{"compound": "hexagonal Sc3RuGa2Al3(10-10) slab", "space_group": "P-62m, #189", "system": "17.2 Å slab", "method": "HSEsol", "work function [eV]": 3.69}
{"compound": "trigonal MnTi3C2As2", "space_group": "P3m1, #156", "system": "neutral Ti vacancy (site 2 of 3), supercell size: 32 atoms, reference: pure elements", "method": "HSE06", "remark": "doubtful: it includes the strain energy of another functional's geometry", "formation energy [eV]": 5.11}
{"compound": "fluorite-type PtSn2(110) slab", "space_group": "Fm-3m, #225", "system": "6.8 Å slab", "method": "HSE12s+SOC", "calculated band gap [eV]": 0.00}
{"compound": "monoclinic MgPbS2(100) slab", "space_group": "C2/m, #12", "system": "5.6 Å slab", "method": "HSE06", "calculated band gap [eV]": 2.48}
{"compound": "tetragonal Ba3Ga2", "space_group": "P4/mbm, #127", "system": "neutral Ga vacancy, 40-atom simulation cell, Ba-rich chemical potentials", "method": "SOGGA", "remark": "doubtful: it includes the strain energy of another functional's geometry", "formation energy [eV]": 0.11}
{"compound": "monoclinic GaAl4PSb4", "space_group": "Cm, #8", "system": "neutral Al-on-Sb antisite (next to 3 Al and 1 Ga), supercell size: 30 atoms, reference: pure elements", "method": "HSE06", "remark": "doubtful: it includes the strain energy of another functional's geometry", "formation energy [eV]": 2.86}
{"compound": "tetragonal Mg4La3", "space_group": "I4/mmm, #139", "system": "neutral La vacancy (next to 8 La and 4 Mg), supercell of 35 atoms", "method": "MGGAC", "density of states within about 0.4 eV of the Fermi level [states/eV per atom]": 0.909}
{"compound": "monoclinic Sn3PtS6Te2", "space_group": "Cm, #8", "system": "neutral S vacancy (site 1 of 4), supercell size: 24 atoms, reference: pure elements", "method": "BLYP", "remark": "doubtful: it includes the strain energy of another functional's geometry", "formation energy [eV]": 1.52}
{"compound": "rhombohedral Tl2ZrBr6", "space_group": "R-3, #148", "system": "Pb atom occupying a Tl lattice site, 1 out of 8", "method": "HLE17", "net spin moment of the cell [μB]": 1, "largest spin moment on one atom [μB]": 0.239}
{"compound": "rhombohedral NiIn2GeO6", "space_group": "R3, #146", "system": "neutral Ni-on-Ge antisite, supercell of 40 atoms", "method": "HSE06", "calculated widest gap near the Fermi level [eV]": 2.599, "calculated gap between filled and empty levels [eV]": 2.599, "net spin moment of the cell [μB]": 8, "largest spin moment on one atom [μB]": 1.749}
{"compound": "rhombohedral Cd3HgZn3S7", "space_group": "R3m, #160", "system": "neutral S vacancy (site 3 of 7), supercell size: 42 atoms, reference: pure elements", "method": "r2SCAN", "formation energy [eV]": 1.95}
{"compound": "tetragonal SrNiSiN", "space_group": "P4/nmm, #129", "system": "As atom occupying a N lattice site, 1 out of 8", "method": "GAM", "density of states within about 0.4 eV of the Fermi level [states/eV per atom]": 0.376}
{"compound": "trigonal Ni2AgCuIn2(11-20) slab", "space_group": "P3m1, #156", "system": "6.5 Å slab", "method": "r2SCAN", "density of states within about 0.2 eV of the Fermi level [states/eV per atom]": 0.578}
{"compound": "triclinic CsS3(010) slab", "space_group": "P-1, #2", "system": "9.1 Å slab", "method": "HSE06", "mean distance to the nearest neighbour [Å]": 2.418, "distance between the film's outermost nuclei [Å]": 7.217, "shortest distance between two atoms [Å]": 2.017}
{"compound": "rhombohedral SrRhZnIn(11-20) slab", "space_group": "R3m, #160", "system": "6.6 Å slab", "method": "r2SCAN+D3(BJ)", "surface energy [J/m²]": 1.06}
{"compound": "SrReF6", "space_group": "Fm-3m", "system": "(001) surface, 13.0 Å film", "method": "r2SCAN+rVV10", "largest spin moment on one atom [μB]": 1.766}